Simulation summary

[r2SCAN+rVV10] BaIn2Te2S2 [Cccm, No. 66], (010)-oriented surface, half a plane of Ba termination above S, from the bulk band edges: E_vac − E_CBM = 2.07 eV
[HSE06] CuP10 [P-1, No. 2], (011)-oriented surface, P termination above 3 P, from the bulk band edges: E_vac − E_CBM = 3.82 eV
[r2SCAN+U] BiMnGaO5 [Pbam, No. 55], (100)-oriented surface, BiO2 termination above GaO2, from the bulk band edges: E_vac − E_CBM = 4.40 eV
[r2SCAN+rVV10] Cu2(OH)3Cl [P21/m], (20-1) surface, ending in 2 O over H, from the bulk band edges: E_vac − E_CBM = 4.99 eV
[HSE06] Ba2Al2S5 [C2/c, No. 15], (010)-oriented surface, S termination above 2 S, from the bulk band edges: E_vac − E_CBM = 2.11 eV
[HSE06] Zn3Mo2O9 [P2_1/m, No. 11], (100)-oriented surface, O termination above Mo, from the bulk band edges: E_vac − E_CBM = 4.20 eV
[r2SCAN] Ti3Sn7O20 [Cmmm, No. 65], (010)-oriented surface, 5 O termination above Ti3Sn7O10, from the bulk band edges: E_vac − E_CBM = 5.41 eV
[r2SCAN] Mg2SnGeP4 [I-4, No. 82], (001)-oriented surface, half a plane of P termination above MgGe, from the bulk band edges: E_vac − E_CBM = 3.84 eV
[r2SCAN] CsB9H14 [P-1, No. 2], (010)-oriented surface, H termination above BH2, from the bulk band edges: E_vac − E_CBM = 1.83 eV
[HSE06] Al3O3N [Pnma, No. 62], (001)-oriented surface, half a plane of Al2O4 termination above Al, from the bulk band edges: E_vac − E_CBM = 2.98 eV
[r2SCAN+rVV10] HgCd2Te2Se [Cmc2_1, No. 36], (100)-oriented surface, Te termination above Cd, from the bulk band edges: E_vac − E_CBM = 4.77 eV
[r2SCAN] ZnGa2GeN4 [I-42m], (110) surface, ending in ZnGeN2 over N, from the bulk band edges: E_vac − E_CBM = 4.04 eV
[r2SCAN] MgCd2O3 [Cmc2_1, No. 36], (110)-oriented surface, O termination above Cd, from the bulk band edges: E_vac − E_CBM = 4.89 eV
[r2SCAN+rVV10] Cs2AgCl3 [Pnma, No. 62], (100)-oriented surface, Cs termination above Cl, from the bulk band edges: E_vac − E_CBM = 1.48 eV
[HSE06] HfS2 [P2_1/m, No. 11], (101)-oriented surface, S termination above S and Hf, from the bulk band edges: E_vac − E_CBM = 5.03 eV
[HSE06] crednerite (CuMnO2), (100)-oriented surface, O termination above CuMn, from the bulk band edges: E_vac − E_CBM = 3.83 eV